Calculations on VTaSi2 (space group Pmm2) with MACE-MPA-0 (machine-learned potential) (remark: doubtful: it relaxed to a cell whose proportions differ from the given one's by over 8%) yield a lowest optical phonon at the zone centre (negative if imaginary) of 139.1 cm⁻¹.
With EAM (force field), we obtain for monoclinic Co5 Ni1 Pd1 (space group Cm) a lowest optical phonon at the zone centre (negative if imaginary) of 96.54 cm⁻¹.
With DFT (LDA), we obtain for SiO2 (space group I-42d) a lowest optical phonon at the zone centre (negative if imaginary) of 134.9 cm⁻¹.
Calculations on wurtzite CdS (space group P63mc) with DFT-PBE yield a lowest optical phonon at the zone centre (negative if imaginary) of 44.62 cm⁻¹.
With DFT (r2SCAN), we obtain for tetragonal Au2 Ti1 (space group I4/mmm) (biaxial ε_∥ = -0.8%, (001) plane) a lowest optical phonon at the zone centre (negative if imaginary) of 118.2 cm⁻¹.
With GFN1-xTB (tight binding), we obtain for In2Ga3AlN6 (space group Cm) a lowest optical phonon at the zone centre (negative if imaginary) of 64.27 cm⁻¹.
Calculations on rhombohedral O3 Ru1 Ti1 (space group R-3) with SevenNet-l3i5 (machine-learned potential) (remark: doubtful: it relaxed to a cell whose proportions differ from the given one's by over 8%) yield a lowest optical phonon at the zone centre (negative if imaginary) of 98.82 cm⁻¹.
Calculations on SnZnO2 (space group P3m1) with MACE-MPA-0 (machine-learned potential) (remark: doubtful: it relaxed to a cell whose proportions differ from the given one's by over 8%) yield a lowest optical phonon at the zone centre (negative if imaginary) of 49.35 cm⁻¹.
Calculations on L10 NiFe (space group P4/mmm) (-4.5% biaxial strain in the (001) plane, other dimensions held) with PET-OMat-S (machine-learned potential) yield a lowest optical phonon at the zone centre (negative if imaginary) of 236.9 cm⁻¹.
Calculations on cubic Cd1 Cu2 Pb1 (space group Fm-3m) with DFT-PBEsol yield a lowest optical phonon at the zone centre (negative if imaginary) of 66.68 cm⁻¹.
With PET-OMAD-S+D3(BJ) (machine-learned potential), we obtain for zinc-blende InN (biaxial ε_∥ = -4.5%, (001) plane) a lowest optical phonon at the zone centre (negative if imaginary) of 470.9 cm⁻¹.
With DFT-PBE, we obtain for CsCl-type CsH (+0.75% [110]/[001] shear strain) a lowest optical phonon at the zone centre (negative if imaginary) of 277.2 cm⁻¹ and a mean electronic relative permittivity of 3.567.
With DFT (r2SCAN), we obtain for cubic Ba2 Mg1 O6 Te1 (space group Fm-3m) a lowest optical phonon at the zone centre (negative if imaginary) of 127.1 cm⁻¹.
Calculations on tetragonal F8 Na3 Pa1 (space group I4/mmm) (uniaxial [001] strain of +2.4%, laterally clamped) with DFT-PBEsol yield a lowest optical phonon at the zone centre (negative if imaginary) of 36.07 cm⁻¹, a mean electronic relative permittivity of 2.246, a long-wavelength refractive index (mean over directions) of 1.499 and a birefringence (extraordinary less ordinary index) of -0.011.
With DFT-PBE, we obtain for orthorhombic ordered Sn0.5Si0.5O2 (space group Cmmm) (+1.6% biaxial strain in (100), no Poisson relaxation) a lowest optical phonon at the zone centre (negative if imaginary) of 153.6 cm⁻¹ and a mean electronic relative permittivity of 4.333.
With PET-MAD-S 1.6 (machine-learned potential), we obtain for orthorhombic Nb1 Y2 Zr1 (space group Pmm2) (remark: doubtful: it relaxed to a cell whose proportions differ from the given one's by over 8%) a lowest optical phonon at the zone centre (negative if imaginary) of 40.60 cm⁻¹.
With DFT (LDA), we obtain for rhombohedral N2 Sr1 Zr1 (space group R-3m) a lowest optical phonon at the zone centre (negative if imaginary) of 114.9 cm⁻¹.
With SevenNet-l3i5 (machine-learned potential), we obtain for beta-PbO2 (uniaxial [001] strain of -3%, laterally clamped) a lowest optical phonon at the zone centre (negative if imaginary) of 17.89 cm⁻¹.
Calculations on tetragonal O2 Pb1 Zn1 (space group P4/nmm) (biaxial ε_∥ = +2%, (001) plane) with DFT-PBEsol yield a lowest optical phonon at the zone centre (negative if imaginary) of -55.08 cm⁻¹.
With PET-OMat-S (machine-learned potential), we obtain for tetragonal O6 Re1 W1 (space group P4/mmm) a lowest optical phonon at the zone centre (negative if imaginary) of 56.50 cm⁻¹.
With PET-OMat-S (machine-learned potential), we obtain for tetragonal As1 Cd2 O6 Sc1 (space group P4/mmm) a lowest optical phonon at the zone centre (negative if imaginary) of -267.1 cm⁻¹.
Calculations on tetragonal Cr2 O6 V1 (space group P-421m) with PET-OMat-S (machine-learned potential) yield a lowest optical phonon at the zone centre (negative if imaginary) of -76.64 cm⁻¹.
Calculations on PtNi3Si8 (space group P4/mmm) with SevenNet-l3i5 (machine-learned potential) yield a lowest optical phonon at the zone centre (negative if imaginary) of 53.10 cm⁻¹.
Calculations on cubic Au4 O1 S1 (space group P-43m) with DFT-PBEsol yield a lowest optical phonon at the zone centre (negative if imaginary) of 33.42 cm⁻¹.
Calculations on CdAs2 (space group I4122) with PW91 yield a lowest optical phonon at the zone centre (negative if imaginary) of 47.10 cm⁻¹.
Calculations on cubic Fe3 Si1 (space group Pm-3m) with DFT-PBE yield a lowest optical phonon at the zone centre (negative if imaginary) of 209.5 cm⁻¹.
With PET-OMat-S (machine-learned potential), we obtain for tetragonal Mo3 Ni2 Si10 (space group I4/mmm) a lowest optical phonon at the zone centre (negative if imaginary) of 82.60 cm⁻¹.
With vdW-DF-cx, we obtain for rhombohedral ordered Mg0.5Hg0.5S (space group R3m) (biaxial ε_∥ = -3%, (0001) plane) a lowest optical phonon at the zone centre (negative if imaginary) of 35.47 cm⁻¹.
With DFT-PBE, we obtain for rhombohedral ordered Mg2Si0.5Ge0.5 (space group R-3m) (biaxial ε_∥ = -0.8%, (0001) plane) a lowest optical phonon at the zone centre (negative if imaginary) of 100.3 cm⁻¹.
With MACE-MPA-0+D3(BJ) (machine-learned potential), we obtain for Y2GaInN4 (space group R3m) a lowest optical phonon at the zone centre (negative if imaginary) of 49.43 cm⁻¹.
Calculations on hexagonal ordered In0.5Ga0.5Te (space group P-6m2) with PBE+D3(BJ) yield a lowest optical phonon at the zone centre (negative if imaginary) of 19.88 cm⁻¹.
Calculations on monoclinic ordered PtNiGe0.5Si1.5 (space group Pm) with PET-OMat-S (machine-learned potential) yield a lowest optical phonon at the zone centre (negative if imaginary) of 81.66 cm⁻¹.